First-principles data

The neutral point defect Se_S (site 1 of 2) in ordered CdS0.6Se0.4 (C2, No. 5) (30-atom cell, from the pure elements) was studied in PET-OMat-S+D3(BJ) (machine-learned potential), where its formation enthalpy equals 0.3 eV.

A neutral Y vacancy in YCu3O4 (Pm-3n) (32-atom cell, from the pure elements) was studied in HSE (remark: doubtful: it includes the strain energy of another functional's geometry), where its formation enthalpy equals 8.6 eV.

Within r2SCAN+D3(BJ), the neutral point defect Pb_La in La2PbI2 (P-3m1, No. 164) (35-atom cell, from the pure elements) is found to have a formation enthalpy of 2.6 eV.

The neutral point defect Ge_Ca in CaGeN (P4/nmm, No. 129) (24-atom cell, from the pure elements) was studied in r²SCAN, where its formation enthalpy equals 4.3 eV.

The neutral point defect V_Cr in TaCrP (P31m, No. 157) (27-atom cell, from the pure elements) was studied in SevenNet-l3i5 (machine-learned potential), where its formation enthalpy equals 0.6 eV.

The neutral point defect V_Sn (next to 2 Cu and 6 Ni) in AgCuNiSn (R-3m, No. 166) (32-atom cell, from the pure elements) was studied in SevenNet-l3i5 (machine-learned potential), where its formation enthalpy equals 1.1 eV.

Within GGA-PBEsol, the neutral point defect I_Cl in Cs2PdI2Cl4 (I4/mmm, No. 139) (36-atom cell, from the pure elements) is found to have a formation enthalpy of 0.6 eV.

A neutral Se vacancy (next to 4 Pb and 2 Sn) in Pb2SnSeTe2 (P1) (24-atom cell, from the pure elements) was studied in GGA-PBEsol (remark: doubtful), where its formation enthalpy equals 2.2 eV.